Formula & Case & Method & Remark & Vacuum level shift relative to the unmodified surface, referenced to the electrostatic potential deep in the slab [eV] \\
\hline
fluorinated anatase TiO2(001), with 4.7 terminal F per nm², after replacing 3.1 O per nm² by 2 F each & 1.28 nm² cell & RPBE//r2SCAN+rVV10 & a rebuilt layer, which a real surface needn't reach & 0.27 \\
initially unpassivated GaAs(110) with hydrogen adsorbed to an areal density of 4.4 atoms/nm² & 1.35 nm² cell & rev-vdW-DF2//r2SCAN+rVV10 & r2SCAN+rVV10 missed its lab check on level shifts & -0.11 \\
Ge(111) with a full H monolayer, one per outermost Ge, plus 2.4 adsorbed O per nm² & 1.25 nm² cell & HSE06//r2SCAN+rVV10 & r2SCAN+rVV10 missed its lab check on level shifts & 0.24 \\
β-Si$_3$N$_4$(0001) surface bearing 6.0 OH and 6.0 NH per nm², with 1.3 HF per nm² adsorbed & 1.50 nm² cell & RPBE//r2SCAN+rVV10 & a rebuilt layer, which a real surface needn't reach; the starting surface has a lower form & -1.07 \\
pristine Cu$_2$O(111) after adsorption of 4.8 HBr/nm² & 1.24 nm² cell & RPBE//r2SCAN+rVV10 & a rebuilt layer, which a real surface needn't reach & 0.73 \\
surface obtained from hydroxylated MgO(111) (13.1 bridging OH per nm²) by 6.6 OH-to-F substitutions per nm² & 0.92 nm² cell & RPBE//r2SCAN+rVV10 & - & 1.75 \\
initially bare tetragonal SrTiO3(001), SrO-ended, after replacing 14.9 O per nm² by S & 1.21 nm² cell & HSE06//r2SCAN+rVV10 & a rebuilt layer, which a real surface needn't reach; the slab may be too thin & 2.81 \\
initially unpassivated In$_{0.5}$Ga$_{0.5}$As(110) with chlorine adsorbed to an areal density of 1.4 atoms/nm² & 1.46 nm² cell & r2SCAN+rVV10 & a rebuilt layer, which a real surface needn't reach; the alloy is an ordered stand-in; this method missed its lab check on level shifts & 0.29 \\
a rearranged form of fluorinated wurtzite ZnO(10-10), with F, after replacing 2.2 O per nm² by 2 F each & 1.34 nm² cell & rev-vdW-DF2//r2SCAN+rVV10 & a rebuilt layer, which a real surface needn't reach & 0.07 \\
slab of AlN(0001) passivated with OH on ¾ of its uppermost Al atoms and H$_2$O on the remaining ¼, at an added HF coverage of 8.0 per nm² & 1.00 nm² cell & rev-vdW-DF2//r2SCAN+rVV10 & a rebuilt layer, which a real surface needn't reach; the polar slab has an unscreened field; the starting surface has a lower form & 0.24 \\
initially bare Si(111), with adatoms and rest atoms (2×2), after adsorbing 0.7 HCl per nm² & 1.53 nm² cell & HSE06//r2SCAN+rVV10 & a rebuilt layer, which a real surface needn't reach; r2SCAN+rVV10 missed its lab check on level shifts & 0.09 \\
initially bare amorphous Al$_2$O$_3$ surface at an adsorbed HCl coverage of 5.4 nm⁻² & 1.11 nm² cell & r2SCAN+rVV10 & a rebuilt layer, which a real surface needn't reach; one patch of a glass that a learned potential made & 0.79 \\
HBr-adsorbed rutile GeO$_2$(110) (surface density 3.7 HBr nm⁻², no preadsorbed species) & 1.07 nm² cell & r2SCAN+rVV10 & sensitive to the slab's thickness & -0.27 \\
initially unpassivated 4H-SiC(11$\bar{2}$0) with 14.9 nm⁻² adsorbed S & 1.07 nm² cell & r2SCAN+rVV10 & a rebuilt layer, which a real surface needn't reach; this method missed its lab check on level shifts & 0.43 \\
initially bare monoclinic WO$_3$ (001) surface after exchanging 2.8 O nm⁻² for 2 Cl apiece & 1.08 nm² cell & HSE06//r2SCAN+rVV10 & - & 0.43 \\
reconstructed hydroxylated (0001) surface of hexagonal La$_2$O$_3$, carrying OH groups, following adsorption of 5.0 HF per nm² & 1.20 nm² cell & r2SCAN+rVV10 & a rebuilt layer, which a real surface needn't reach & 0.86 \\
GaN(0001) with a 3/4 ratio of F to top-layer Ga, after replacement of 3.8 N per nm² with 3 F per N & 1.05 nm² cell & rev-vdW-DF2//r2SCAN+rVV10 & a rebuilt layer, which a real surface needn't reach; the polar slab has an unscreened field & -0.03 \\
pristine p(2×2)-reconstructed Si$_{0.5}$Ge$_{0.5}$(100) slab with tilted dimers after Cl adsorption at 4.9 per nm² & 1.23 nm² cell & rev-vdW-DF2//r2SCAN+rVV10 & one random arrangement of the alloy; r2SCAN+rVV10 missed its lab check on level shifts & 0.89 \\
initially clean, siloxane-terminated α-quartz SiO$_2$(0001) with 7.0 O/nm² replaced by Cl (2 Cl per O) & 1.44 nm² cell & HSE06//r2SCAN+rVV10 & a rebuilt layer, which a real surface needn't reach & 0.07 \\
initially bare monoclinic ZrO$_2$ ($\bar{1}$11) surface at a HCl coverage of 3.0 nm⁻² & 1.33 nm² cell & HSE06//r2SCAN+rVV10 & a rebuilt layer, which a real surface needn't reach & 0.36 \\
a-Si$_2$N$_2$O with NH$_2$, OH and NH at 1.7, 3.4 and 3.4 per nm² respectively, after adsorption of 5.1 HCl per nm² & 1.18 nm² cell & HSE06//r2SCAN+rVV10 & a rebuilt layer, which a real surface needn't reach; one patch of a glass that a learned potential made; the starting surface has a lower form & 1.11 \\
rutile SnO$_2$(110), initially bare, after 4.7 H per nm² were adsorbed & 1.29 nm² cell & rev-vdW-DF2//r2SCAN+rVV10 & a rebuilt layer, which a real surface needn't reach; electrons probably enter the slab's conduction band, so it's sensitive to the cell and method; sensitive to the slab's thickness & -2.11 \\
diamond(111), with one H on each top C atom, after replacing 13.7 H per nm² by Cl & 0.88 nm² cell & HSE06//r2SCAN+rVV10 & r2SCAN+rVV10 missed its lab check on level shifts; this coverage is unstable against its neighbours, or a lower structure was missed & 3.51 \\
initially pristine α-MoO$_3$(010) after substitution of 2 Cl for each of 0.8 O atoms per nm² & 1.29 nm² cell & HSE06//r2SCAN+rVV10 & a rebuilt layer, which a real surface needn't reach; the slab may be too thin & -0.20 \\